Calculations on YCmV2O8 (I-4m2) with r2SCAN yield a sizes of spin moments (with spin-orbit coupling, Cm) of 6.22 μB and a net spin moment (with spin-orbit coupling) of 6.83 μB per formula unit.

With r2SCAN, we obtain for Mg₂FeIrGe₂ (Ibam) a sizes of spin moments (with spin-orbit coupling, Fe) of 2.61 μB.

With r2SCAN, we obtain for Ti₂W₂Mn (I4/mmm) a sizes of spin moments (with spin-orbit coupling, Ti) of 0.48 μB, a sizes of spin moments (with spin-orbit coupling, Mn) of 3.04 μB and a net spin moment (with spin-orbit coupling) of 1.81 μB per formula unit.

With r2SCAN, we obtain for Co₄Ni₈Pt (C2/m) a sizes of spin moments (with spin-orbit coupling, Co) of 2.02 μB, a sizes of spin moments (with spin-orbit coupling, Ni) of 0.80 μB, a sizes of spin moments (with spin-orbit coupling, Pt) of 0.36 μB and a net spin moment (with spin-orbit coupling) of 13.77 μB per formula unit.

Calculations on Sc₅CoIr₄ (P4/mmm) with r2SCAN yield a sizes of spin moments (with spin-orbit coupling, Co) of 1.31 μB and a net spin moment (with spin-orbit coupling) of 0.42 μB per formula unit.

Calculations on Pb₂YNpO₆ (P2₁/c) with r²SCAN+U yield a sizes of spin moments (with spin-orbit coupling, Np) of 1.65 μB.

Calculations on Ra₂CdRuO₆ (Fm3̄m) with r2SCAN yield a sizes of spin moments (with spin-orbit coupling, Ru) of 1.06 μB.

With r²SCAN+rVV10, we obtain for TlPtUSe₃ (Cmcm) a sizes of spin moments (with spin-orbit coupling, U) of 1.64 μB.

Calculations on Pu₂RuPb (P4/mmm) with r2SCAN yield a sizes of spin moments (with spin-orbit coupling, Pu) of 4.54 μB.

Calculations on 2H-GdI₂ with r²SCAN+rVV10 yield a sizes of spin moments (with spin-orbit coupling, Gd) of 7.38 μB.

Calculations on L21 Co₂ZrSn with r2SCAN yield a sizes of spin moments (with spin-orbit coupling, Co) of 1.25 μB, a sizes of spin moments (with spin-orbit coupling, Zr) of 0.18 μB and a net spin moment (with spin-orbit coupling) of 2.00 μB per formula unit.

Calculations on BaUTaO₆ (P3̄1c) with r²SCAN+U yield a sizes of spin moments (with spin-orbit coupling, U) of 0.83 μB and a net spin moment (with spin-orbit coupling) of 0.93 μB per formula unit.

With r²SCAN+rVV10, we obtain for Tl₃Bi₂TiTe₆ (C2/m) a sizes of spin moments (with spin-orbit coupling, Ti) of 0.92 μB and a net spin moment (with spin-orbit coupling) of 0.93 μB per formula unit.

With r2SCAN, we obtain for Ti₅NbSn₂ (I4/mmm) a sizes of spin moments (with spin-orbit coupling, Nb) of 0.15 μB and a net spin moment (with spin-orbit coupling) of 2.33 μB per formula unit.

Calculations on Np2Se5 (P42/nmc) with r2SCAN yield a sizes of spin moments (with spin-orbit coupling, Np) of 3.26 μB, a sizes of spin moments (with spin-orbit coupling, Se) of 0.10 μB and a net spin moment (with spin-orbit coupling) of 6.42 μB per formula unit.

Calculations on SrTiOsO6 (C2) with r2SCAN yield a sizes of spin moments (with spin-orbit coupling, Os) of 0.77 μB.